DFT results

1. ordered NaSn₀.₅Ge₀.₅F₃ [Pm, monoclinic]: evGW0 calculated E_gap 6.66 eV
2. Ca₃CdS₄ [Pmmm, orthorhombic]: r2SCAN+rVV10 calculated E_gap 2.75 eV